{"formula": "La2CoNiSi4", "sg": "Amm2", "xc": "r2SCAN meta-GGA", "mean Bader atomic volume of lanthanum [Å^3]": 20.5, "mean Bader atomic volume of cobalt [Å^3]": 14.6, "mean Bader atomic volume of nickel [Å^3]": 14.8, "mean Bader atomic volume of silicon [Å^3]": 18.3}
{"formula": "Ba2 F11 V2", "sg": "P3₂, #145", "xc": "r²SCAN+U", "net magnetization [μB/atom]": 0.2}
{"formula": "F1 Se2", "sg": "P1, #1", "xc": "r²SCAN+rVV10", "second-order elastic constant C24 [GPa]": -3.5, "second-order elastic constant C25 [GPa]": 5.0, "second-order elastic constant C26 [GPa]": 1.0, "second-order elastic constant C34 [GPa]": 1.8, "second-order elastic constant C35 [GPa]": 8.5, "second-order elastic constant C36 [GPa]": -2.6}
{"formula": "Cr2 O8 Sn1 Te1", "sg": "Cmmm, #65", "xc": "r²SCAN+U", "average spin moment per Cr atom including induced moments [Bohr magnetons]": 3}
{"formula": "CoTi3Se6", "sg": "R-3", "xc": "r2SCAN meta-GGA", "formation energy per atom [eV/atom]": -1.2}
{"formula": "Ba3 Pt3 Zn2", "sg": "Cmcm, #63", "xc": "r2SCAN meta-GGA", "lightness in the CIE L*a*b* color space": 71, "a* value": 0.00, "b* coordinate in CIELAB colour space": 2, "CIELAB chroma C*": 2}
{"formula": "F8 Hg1 Pb2 Sr1", "sg": "Pmmm, #47", "xc": "r2SCAN meta-GGA", "mh* (∥ b) [mₑ]": 2.3, "m*h,∥c [mₑ]": 3.6, "a-axis hole mass mh,a [mₑ]": 8.2}
{"formula": "ordered Hf₀.₅Zr₁.₅Si", "sg": "Fmm2, #42", "xc": "r2SCAN meta-GGA", "shortest Si–Si distance [Å]": 2.63, "nearest-neighbour Hf–Si distance [Å]": 2.81, "nearest-neighbour Zr–Si distance [Å]": 2.81}
{"formula": "In5 Ir1 Sr1", "sg": "P4/mmm, #123", "xc": "r2SCAN meta-GGA", "nearest-neighbour Ir–In distance [Å]": 2.78, "shortest In–In distance [Å]": 2.94, "nearest-neighbour Sr–In distance [Å]": 3.34}
{"formula": "Ag3TcCl8", "sg": "C222", "xc": "r²SCAN+rVV10", "silver 4d density of states at the Fermi energy per eV per silver atom": 0.77, "technetium 4d density of states at the Fermi energy per eV per technetium atom": 0.28, "chlorine 3p density of states at the Fermi energy per eV per chlorine atom": 0.38}
{"formula": "Li4 O6 Ru1 Sb1", "sg": "C2, #5", "xc": "r2SCAN meta-GGA", "Sb quadrupolar coupling constant CQ (absolute value) [MHz]": 35.5, "highest-frequency Sb NQR line [MHz]": 10.1}
{"formula": "Al1 Ir1 O6 Pd1", "sg": "P-31c, #163", "xc": "r2SCAN meta-GGA", "cell volume per atom [A^3/atom]": 10}
{"formula": "Mo2 O11 P3", "sg": "C2, #5", "xc": "r²SCAN+U", "net magnetization [μB/atom]": 0.0}
{"formula": "Ba2 Fe1 S3", "sg": "Pnma, #62", "xc": "r²SCAN+rVV10", "cell volume per atom [A^3/atom]": 26}
{"formula": "Au2 Er7 Te2", "sg": "C2/m, #12", "xc": "r2SCAN meta-GGA", "density of states at the Fermi level [per eV per atom]": 0.55}
{"formula": "Ba3 Bi1 Sn4", "sg": "I4/mcm, #140", "xc": "r2SCAN meta-GGA", "interband imaginary permittivity ε″ at 3 eV": 13, "interband imaginary permittivity ε″ at 5 eV": 6.8}
{"formula": "Pt3Ga2Bi", "sg": "Cmcm", "xc": "r2SCAN meta-GGA", "computed E_gap with SO coupling [eV]": 0.00}
{"formula": "N4 Sc4 Ti1", "sg": "I4/m, #87", "xc": "r2SCAN meta-GGA", "average Bader charge of Sc [e]": 1.71, "average Bader charge of Ti [e]": 0.91, "average Bader charge of N [e]": -1.93}
{"formula": "Cu2 Ge1 Hg1 S1 Se3", "sg": "Cm, #8", "xc": "HSE06 + SOC", "largest principal hole effective mass [mₑ]": 1.2, "hole DOS effective mass [mₑ]": 0.63, "valence-band effective DOS at room temperature [cm^-3]": 1.3e+19}
{"formula": "Al1 Ba2 Bi1 S5", "sg": "Cmc2₁, #36", "xc": "r²SCAN+rVV10", "bulk-to-shear modulus ratio": 1.99, "longitudinal acoustic velocity [km/s]": 4.12, "shear sound velocity [km/s]": 2.26, "Debye-averaged speed of sound [km/s]": 2.52, "Debye temperature TD [K]": 251, "minimum lattice contribution to the thermal conductivity [W/(m·K)]": 0.54}
{"formula": "Ba3 Ge2 Sn2", "sg": "Immm, #71", "xc": "r2SCAN meta-GGA", "average Bader charge of Ba [e]": 1.18, "average Bader charge of Sn [e]": -0.92, "average Bader charge of Ge [e]": -0.84}
{"formula": "Cl4 Co1 K2", "sg": "P2₁/c, #14", "xc": "r²SCAN+U+rVV10", "mh* (∥ b) [mₑ]": 48, "m*h (5° off [10−1]) [mₑ]": 48}
{"formula": "BiZrIrO6", "sg": "P-31c", "xc": "r2SCAN meta-GGA", "bismuth 6s density of states at the Fermi energy per eV per bismuth atom": 0.013, "bismuth 6p density of states at the Fermi energy per eV per bismuth atom": 0.077, "zirconium 4d density of states at the Fermi energy per eV per zirconium atom": 0.054, "iridium 5d density of states at the Fermi energy per eV per iridium atom": 1.26, "oxygen 2p density of states at the Fermi energy per eV per oxygen atom": 0.16}
{"formula": "Cd1 F5 K2 Tl1", "sg": "Immm, #71", "xc": "r2SCAN meta-GGA", "nearest-neighbour Cd–F distance [Å]": 2.15, "nearest-neighbour K–F distance [Å]": 2.56, "nearest-neighbour Tl–F distance [Å]": 3.10}